Simulation summary

Calculations on an N vacancy near the interface of amorphous Al2O3 on amorphous Si3N4 (5.2 Å into the amorphous Si3N4 from interface 2, at a site bonded to 3 Si) with HSE06 (remark: one site in one model; shallow levels aren't counted; the defect moves or rebonds away from this site; its rebonding leaves an atom further out short of a bond) yield a stable charge state q at E_F = E_V (amorphous Si3N4) of 3 e and a stable charge state at the CBM of amorphous Si3N4 of -3 e.